At the r2SCAN on r2SCAN+rVV10 geometries level, a Si atom (in C4H15HfN2O3Si; bonded to H, O and 2 N) of the adsorbed product of the step Hf-O-H* + SiH(NMe2)3 → Hf-O-SiH(NMe2)2* + HNMe2 (earlier: HfCl4 binds at O-H and loses Cl as HCl, then H2O replaces the grafted group's Cl with OH, releasing HCl (three times)) on (101)-oriented α-cristobalite SiO2 with a single-silanol surface concentration of 4.9 × 10¹⁴ cm⁻² (coverage = 0.61/nm2) (remark: the product may have lower forms) shows a Bader charge of Si (ground state) of 2.98 e, a Bader charge of Si (with the core hole, counting its charge) of 2.81 e and an adsorbate's gain of Bader electrons with the core hole (which overstates the charge transfer) of 0.10.

At the r2SCAN on r2SCAN+rVV10 geometries level, a surface Si atom (bonded to 4 Ni and Si, and to N of the adsorbate; level with the adsorbate-free surface's top heavy atom) beside intact adsorbed pyridine on clean NiSi(010) (Pnma setting, b the shortest axis) (coverage = 0.89/nm2) (remark: the thin slab distorts; the surface is metastable, as it has a lower form) shows a Bader charge of Si (ground state) of 0.92 e and a Bader charge of Si (with the core hole, counting its charge) of 0.20 e.